Q: What does r2SCAN ΔSCF on r2SCAN+rVV10 geometries give for a C atom (bonded to 3 H and In; one of 2 alike) of intact adsorbed InMe2(OiPr) on α-cristobalite SiO2(101) with 4.9 single silanols per nm² (coverage 0.61 per nm²) (remark: its lab check passed, but had no case like this; at best metastable, as a reacted form is lower)?
A: The C 1s core-level binding energy (CLBE, from the surface's pre-adsorption vacuum level, aligned to one measured peak) is 289.33 eV.

Q: What does PBEsol ΔSCF on r2SCAN+rVV10 geometries give for a C atom (in C2H5; bonded to 3 H and C) of the adsorbed product of the step GaEt3 → GaEt2* + Et* on clean (-111) face of HfO2 in the monoclinic phase (at a coverage of 0.76/nm²) (remark: its lab check passed, but had no case like this; the product may have lower forms)?
A: The C 1s core-level binding energy (CLBE, from the surface's pre-adsorption vacuum level, aligned to one measured peak) is 289.32 eV.

Q: What does HSE06 ΔSCF on r2SCAN+rVV10 geometries give for a C atom (bonded to 3 H and C) of intact adsorbed EtOH on β-Si3N4 (10-10) surface without adsorbates (at a coverage of 0.76/nm²) (remark: its lab check passed, but had no case like this; a bond of the surface opens)?
A: The C 1s core-level binding energy (CLBE, from the surface's pre-adsorption vacuum level, aligned to one measured peak) is 291.31 eV.